DFT results

formula & symmetry & case & functional & interatomic separation r(Pt-N) for the 3 N atoms closest to Pt [Å] & Pt–N bond-stretching force constant (3 nearest N neighbours) [eV/Å²] & 4th shortest Pt–N interatomic distance [Å] & bond-stretching force constant k between Pt and its 4th closest N atom [eV/Å²] \\
\hline
wurtzite AlN & P63mc & Pt on Al's site, neutral, 3 unpaired electrons & DFT-HSE06 & 2.08 & 7.7 & 2.10 & 7.0 \\